Computed values

Calculations on SrSnN2 (space group R-3m) with HSE06 yield a calculated least direct gap of 2.16 eV.
Calculations on SrVF4 (space group Cmc2_1) with r2SCAN+U yield a calculated least direct gap of 2.18 eV and a calculated band gap with spin-orbit coupling of 2.18 eV.
With HSE06, we obtain for Cu2BeO3 (space group I-4m2) a calculated least direct gap of 2.93 eV, a density of 5.43 g/cm³ and an energy above competing phases of 26 meV/atom.
With r2SCAN+rVV10, we obtain for CdGaAsO (space group R-3) a calculated least direct gap of 0.27 eV.
Calculations on Re(NH3)2O(OH)2·2H2O (space group P-1) with HSE06+D3 yield a calculated least direct gap of 1.03 eV, a density of 3.21 g/cm³ and an energy above competing phases of 61 meV/atom.
Calculations on BaMgWO5 (space group P-1) with r2SCAN yield a calculated least direct gap of 3.14 eV.
With HSE06, we obtain for CdZnSi2As4 (space group I-4) a calculated least direct gap of 1.66 eV, a density of 4.86 g/cm³ and an energy above competing phases of 10 meV/atom.
With HSE06, we obtain for Li3WO4(OH) (space group P6_3mc) a calculated least direct gap of 6.25 eV and a calculated band gap with spin-orbit coupling of 6.19 eV.
Calculations on InAlSnO4 (space group P2_1/m) with r2SCAN+rVV10 yield a calculated least direct gap of 1.95 eV.
Calculations on NaAgFe2S4 (space group P2_1) with HSE06 yield a calculated least direct gap of 2.27 eV.
With HSE06, we obtain for ThTe2I2 (space group P-1) a calculated least direct gap of 2.04 eV.
Calculations on MnGeO4 (space group Pmn2_1) with r2SCAN+U yield a calculated least direct gap of 1.74 eV.
With HSE06, we obtain for In2GeSe4 (space group C2/m) a calculated least direct gap of 0.93 eV.
With HSE06, we obtain for AgMn2AlTe4 (space group I-4) a calculated least direct gap of 2.39 eV and a calculated band gap with spin-orbit coupling of 2.22 eV.
Calculations on Si3B22C4 (space group Cm) with HSE06 yield a calculated least direct gap of 3.38 eV.
Calculations on Ba3Hf2O7 (space group I4/mmm) with HSE06 yield a calculated least direct gap of 5.29 eV.
Calculations on MgBeO2 (space group Pna2_1) with r2SCAN yield a calculated least direct gap of 5.57 eV.
With r2SCAN, we obtain for K2FeCrV2O9 (space group P2_1/m) a calculated least direct gap of 1.23 eV.
With r2SCAN+U, we obtain for Ag3NiNbO5 (space group P-1) a calculated least direct gap of 1.46 eV.
With optB86b-vdW, we obtain for SbCl4F (space group I4/m) a calculated least direct gap of 1.70 eV.
Calculations on Sr4BiO7 (space group P2_1) with HSE06 yield a calculated least direct gap of 2.40 eV.
Calculations on CaBe5P4 (space group R3m) with HSE06 yield a calculated least direct gap of 1.79 eV.
With r2SCAN+rVV10, we obtain for Zn2AlPN4 (space group Pc) a calculated least direct gap of 3.81 eV.
With r2SCAN, we obtain for ZrTaN3 (space group Ibca) a calculated least direct gap of 1.03 eV.
Calculations on BiAlO4 (space group I4_1md) with HSE06 yield a calculated least direct gap of 1.32 eV.
With HSE06, we obtain for LiZn2ScS4 (space group P3m1) a calculated least direct gap of 3.52 eV.
Calculations on Ba3RuO6 (space group P2_1/c) with HSE06 yield a calculated least direct gap of 1.36 eV.
With HSE06, we obtain for CrRh3O6 (space group P2_1/c) a calculated least direct gap of 2.46 eV and a density of 7.59 g/cm³.
With HSEsol, we obtain for CsBPO4F (space group P3) a calculated least direct gap of 7.58 eV, a density of 3.51 g/cm³ and an energy above competing phases of 39 meV/atom.
With r2SCAN+U, we obtain for NiMo2O6 (space group C2/m) a calculated least direct gap of 1.61 eV.
With HSE06, we obtain for Nb3V2O8 (space group P-1) a calculated least direct gap of 0.48 eV.
With r2SCAN, we obtain for TlPr2MnTe5 (space group C2/m) (remark: 4f levels left out) a calculated least direct gap of 0.69 eV.